Calculated properties

Calculations on Ba4BiTe2I (I4/mmm) with PET-OMAD-S (machine-learned potential) yield a compression modulus of 26 GPa.
Calculations on orthorhombic Mo3AlGa2Sb3 (Fmm2, #42) (-1.6% isotropic strain within the (100) plane) with PBEsol+DMFT yield a largest long-lived d-shell local moment in the paramagnetic state of 0.047 Bohr magnetons, a maximum instantaneous local moment of a d shell of 1.715 Bohr magnetons and a mass enhancement factor of 1.083.